{"compound": "threefold-coordinated Si atom with one dangling bond and three C neighbours, near the interface between SiO2 and 4H-SiC(1-100)", "system": "0.2 Å into the 4H-SiC from interface 1, total charge 0, reaction: Si• + H2O → Si-OH + H", "method": "LC-ωPBE", "remark": "one path at one site in one model; the products have a lower arrangement; not checked against measurements", "final-state energy on the reaction path, measured from the unreacted neutral dangling bond and isolated H2O [eV]": 0.28}